Computed values

Calculations on BaCuGaP$_{2}$ (I$\bar{4}$m2) (+1% uniaxial deformation along [100], cell otherwise fixed) with DFT-PBEsol yield a mean nearest-neighbor separation of 2.602 Å, a minimum distance from Ga to its nearest neighbors of 2.426 Å and a distance from gallium to the furthest atom in its first coordination sphere of 2.437 Å.